amorphous SiO2 on amorphous InGaZnO4, In atom (bonded to 4 O at 2.00 to 2.12 Å; 1.9 Å into the amorphous InGaZnO4 from the interface) in a stack
functional: DFT-HSE06
remark: one small model of the interface
ground-state intrinsic atomic orbital charge q<sub>IAO</sub> of In: 1.25 e

4H-SiC (P6<sub>3</sub>mc), C on the Si site next to a vacant Si site, 4H polytype, charge -1, Cs symmetry, local vibrational mode: the highest of 3, mostly of atoms other than the defect's C, in a phonon gap
functional: PBEsol at r2SCAN's lattice
remark: its lab check passed, but had no case like this; the ground state's spin is unsure
vibrational frequency in the harmonic approximation: 707 cm-1

elementary reaction *Al(Me-amd)(CH<sub>3</sub>)<sub>2</sub> → *Al(Me-amd)(CH<sub>3</sub>) + *CH<sub>3</sub> on Al<sub>3</sub>Sc(111) (Al/Sc termination), Me-amd: N,N'-dimethylacetamidinate
functional: optB88-vdW//rev-vdW-DF2
remark: the same calculation in rev-vdW-DF2 missed its lab check
energy barrier for the surface reaction from the adsorbed initial state: 0.59 eV
transition-state energy relative to the gas-phase reactant: -0.81 eV

selenium–osmium neutral-atom pair in isolation, lowest electronic state found, head-on collision, by centre-of-mass energy
functional: scalar-relativistic ωB97M-V
remark: not checked against measurements; lacks spin-orbit coupling, which matters here
closest-approach distance at 1 eV: 1.775 Å
closest-approach distance at 3 eV: 1.711 Å
closest-approach distance at 10 eV: 1.574 Å
closest-approach distance at 30 eV: 1.391 Å
closest-approach distance at 100 eV: 1.150 Å

a Si dangling bond (backed by two Si and one O) with B in place of the Si near the interface of HfO2/SiO2 on Si(001), 0.6 Å into the Si from interface 1, the upper (001) face of Si against SiO2
functional: DFT-HSE06
remark: one site in one model; shallow levels aren't counted
q for all E<sub>F</sub> within the Si band gap: 0.00 e

In-Ga-Zn oxide (amorphous, 5:1:6 metal atomic ratio), Zn atom (bonded to 4 O; 3.82 Å from the defect) at interstitial H (charge -1; as H on metal; nearest metals Zn at 1.6 Å, In at 2.0 Å, Zn at 3.0 Å, Ga at 3.1 Å and Zn at 3.2 Å)
functional: DFT-r2SCAN
remark: such values missed their lab check; a learned potential made the glass; usually not the lowest form at this charge; the sign means little, as η is near 1
nuclear quadrupole coupling constant C_Q of ⁶⁷Zn: -12.1 MHz
η (EFG): 0.98

gas-phase reaction Sn(iPr-amd)2 + H2O → Sn(OH)(iPr-amd) + HiPr-amd, iPr-amd: N,N'-diisopropylacetamidinato
functional: ωB97M-V
remark: not checked against measurements; the saddle lies below the separated products; the reactants first form a complex; the barrier from the reactants' complex may be much higher
ΔH‡ (298 K), one step, relative to separated reactants: -5.7 kJ/mol
ΔG‡ (298 K, 1 bar), one step, relative to separated reactants: 43 kJ/mol
ΔG‡ (500 K, 1 bar), one step, relative to separated reactants: 76 kJ/mol
ΔG‡ (700 K, 1 bar), one step, relative to separated reactants: 110 kJ/mol
entropic term ΔS‡ of the one-step barrier at 298 K and 1 bar, measured from separated reactants: -163 J/(mol K)

amorphous SiO2 with 4.1 OH per nm², reaction C4H10O3P* + H2O → BuPO3H2 + OH* at a full inhibitor layer of butylphosphonic acid (bound by BuPO3H2 + OH* → PC4H10O3* + H2O; 3.4 per nm²), 1.45 nm² cell
functional: rev-vdW-DF2//r2SCAN+rVV10
remark: r2SCAN+rVV10 missed its lab check on layers' densities and losses; one patch of a glass that a learned potential made; the saddle covers only part of the step; the slab has a lower form; the top comes before the co-reactant splits
activation energy E<sub>a</sub> referenced to the adsorbed state: 1.35 eV
E<sub>TS</sub> relative to the separated reactants: 0.50 eV

the reaction SiClF* → SiCl* + F* on Si/Ti-terminated C54-TiSi2(131) (axes a < b < c)
functional: rev-vdW-DF2
d<sub>TS</sub>(F-Si), breaking bond: 2.23 Å
imaginary frequency of the transition state (magnitude, rigid slab): 166 cm-1
total net Bader charge of the adsorbed species in the TS geometry: -0.92 e
zero-point vibrational energy correction to the forward reaction barrier: -0.02 eV

(V + N)-doped rutile TiO<sub>2</sub> (8-f.u. cell, 1 Ti replaced with V, 1 O replaced with N), lowest arrangement found, stress-free, space group Cm
functional: HSE06 on r2SCAN+rVV10 geometries
remark: not checked against measurements
calculated band gap: 3.13 eV

Pt(001)/w-Al<sub>0.67</sub>Sc<sub>0.33</sub>N(0001)/Pt(001) capacitor in short circuit, 8 cation planes thick, ordered alloy with zigzag chains of the rarer cation, fcc Pt strained to fit the film, abrupt single-domain model
functional: r2SCAN+rVV10
remark: not checked against measurements; the electrode is strained by up to 5.8%
P<sub>z</sub>(mid-film structure) − P<sub>z</sub>(layered hexagonal) at zero field: 105.3 μC/cm²
electric flux density D at mid-thickness of the film: 105.9 μC/cm²
out-of-plane strain ε<sub>zz</sub> in the middle of the film (vs. bulk at the same in-plane lattice constants): 0.0 %

Ge–H bond scission by OH⁻(aq) in the SiGe model cluster GeH(SiH<sub>3</sub>)<sub>2</sub>–H, 3 further explicit waters, etchant at 1 mol/L, direct path with no adduct
functional: LC-ωPBE-D3(BJ)/SMD//B3LYP-D4
remark: this method missed its lab check; the change with temperature is unreliable; ωB97M-V's barriers for Ge and SiGe are far above those from measured etch rates
log10 of the reaction rate per bond in 1/s from the Eyring equation at 80 °C with 1 M etchant: -7.7

the reaction Rh(cod)(Cp)* → Rh(cod)* + (Cp)* on Rh(111) precovered with 5.1 O per nm², 1.57 nm² cell, cod: 1,5-cyclooctadiene
functional: harmonic transition-state theory on r2SCAN+rVV10//rev-vdW-DF2
remark: the same calculation in rev-vdW-DF2 missed its lab check on clean surfaces' barriers; the saddle is mainly another motion than the bond's breaking; the slab's lower magnetic state isn't used; may be too fast, as any rise to the separated fragments isn't counted
decadic logarithm of the forward rate coefficient in s⁻¹ at 200 °C: 6.8
decadic logarithm of the forward rate coefficient in s⁻¹ at 300 °C: 7.8
decadic logarithm of the forward rate coefficient in s⁻¹ at 400 °C: 8.4

reaction MoCp(NH)* + H* → Mo(NH)* + CpH* on Mo/N-terminated β-Mo2N(001)
functional: r2SCAN+rVV10//rev-vdW-DF2
remark: the same calculation in rev-vdW-DF2 missed its lab check; the saddle is only one stage's, and another may be higher; the barrier may be too low, as DFT didn't follow the whole path; DFT didn't follow the whole path; the saddle is mainly another motion than the bond's breaking
activation energy E<sub>a</sub> (reference: reactants adsorbed separately): 2.56 eV

amorphous InZnO_x (In/Zn = 2/1), O atom (bonded to 2 In and 2 Zn at 1.97 to 2.30 Å), defect-free, quenched sample 1
functional: r2SCAN with semicore states
remark: such values missed their lab check; a learned potential made the glass
¹⁷O NMR quadrupolar coupling parameter C_Q: 3.41 MHz

In-Ga-Zn oxide (amorphous, 1:1:2 metal atomic ratio), In atom (neighbours O at 2.12, 2.13, 2.17, 2.27 and 2.34 Å; nearest metal Ga at 3.02 Å; 2.17 Å from the defect) with the most spin in its sphere at an O vacancy (charge +1; the missing O was bonded to 2 In and 2 Zn; nearest metals Zn at 1.8 Å, In at 2.2 Å, In at 2.5 Å, Zn at 2.6 Å and Ga at 3.3 Å)
functional: DFT-r2SCAN
remark: not checked against measurements; a learned potential made the glass; this method's Ga and In couplings were 30 to 70% too small in two measured radicals; the isotropic part lacks core polarization; this form is never the stable one in HSE06
isotropic hyperfine constant A<sub>iso</sub> of ¹¹⁵In: 1260 MHz
¹¹⁵In hyperfine interaction along the principal axis of weakest coupling: 1211 MHz
intermediate-magnitude principal value of the ¹¹⁵In hyperfine tensor: 1213 MHz
¹¹⁵In hyperfine coupling tensor principal component (largest in magnitude): 1357 MHz

polar o-phase (Pca21) ZrO<sub>2</sub> (101) film with 8 layers of metal ions and vacuum on both sides, polar axis c, with 1 × (O replaced by N on the positive face and H⁺ added on the negative face) per 37 Å² cell
functional: one-shot HSE06 on r2SCAN+rVV10 orbitals and geometries
remark: not checked against measurements; sensitive to the arrangement of H; the k-mesh can miss a band edge
electron affinity of the P+ face measured from the bulk E<sub>C</sub>: 1.61 eV
electron affinity E<sub>vac</sub> − E<sub>C</sub> (bulk E<sub>C</sub>, surface with negative bound polarization charge): 1.17 eV

reaction AlH<sub>2</sub>(SH)⁺(g) → AlH(SH)(g) + H⁺(g)
functional: ωB97M-V//ωB97X-D3(BJ)
remark: not checked against measurements
ΔE<sub>diss</sub>(0 K): 7.36 eV

Ga3≡N• dangling bond near the Si<sub>3</sub>N<sub>4</sub>/polar GaN interfaces, 0.9 Å into the GaN from interface 2, the N face, (000-1), of GaN against Si3N4, total charge 0, reaction: N-H + H′2 → N-H′ + HH′
functional: r2SCAN+rVV10
remark: one path at one site in one model; not checked against measurements
initial state (IS) energy with the noninteracting neutral passivated defect and H<sub>2</sub> gas molecule as the reference: 0.01 eV
energy at the top of the reaction barrier, taking the isolated uncharged passivated site plus H<sub>2</sub> in vacuum as zero: 2.15 eV
final-state energy relative to the isolated neutral passivated site and gas-phase H<sub>2</sub>: 0.73 eV

CuAl (C2/m), antisite disorder, long-range order parameter 0.50, where 1 is ordered and 0 random
functional: DFT-PBEsol
remark: not fully relaxed
typical nearest-neighbour Al–Al separation: 2.66 Å
typical distance d(Al–Cu) to the closest Cu atom: 2.44 Å
typical nearest-neighbour Cu–Cu separation: 2.49 Å

TaH<sub>2</sub>F<sub>2</sub>⁺ + F + 2e⁻ channel in electron ionization of gaseous TaH<sub>2</sub>F<sub>3</sub>
functional: r2SCAN-D4//ωB97X-D3(BJ)
remark: not checked against measurements
thermodynamic threshold energy at 0 K: 13.93 eV

the gas-phase protolysis SiH3N(CH3)2 + CH3OH → SiH2(N(CH3)2)(OCH3) + H2
functional: ωB97X-D3(BJ)
molar activation entropy from infinitely separated reactants along the singlet reaction path at 1 bar and 298 K: -171.3 J/(mol K)
zero-point energy correction to the activation enthalpy from separated reactants (singlet pathway): -2.4 kJ/mol

α-Al<sub>2</sub>O<sub>3</sub>, Ge at the Al position, charge -2, spin 1/2, about C3 symmetry, nucleus: Al with 6 O at 1.86 to 1.97 Å, 3.21 Å from the atom with the most spin
functional: r2SCAN on HSE06 geometries
remark: this charge is never the stable one
²⁷Al quadrupolar coupling constant: 2.45 MHz
integrated spin magnetization in the atom's Voronoi volume: 0.000 electrons

MoS<sub>2</sub> (4 layers, stacking order AbA CaC BcB CbC), sites lettered from the bottom, anions in capitals
functional: rev-vdW-DF2 with spin-orbit coupling
remark: not checked against measurements
layer 1 character of the conduction-band minimum (bottom layer = 1): 5 %
layer 2 character of the conduction-band minimum (bottom layer = 1): 24 %
layer 3 character of the conduction-band minimum (bottom layer = 1): 49 %
layer 4 character of the conduction-band minimum (bottom layer = 1): 22 %